DFT results

* aqueous-phase [V(H3SiO4)(H2O)5]2+, octahedral, triplet, ligand bound by 1 O, protonated at O ×3; ligand, in any protonation state: silicate: B3LYP-D4/C-PCM with 12 explicit outer waters mean vanadium–ligand oxygen bond length 1.915 Å, average V–OH₂ bond length 2.050 Å, total number of HBs donated to the outer solvating waters 10, number of solute–outer water hydrogen bonds with the solute as acceptor 2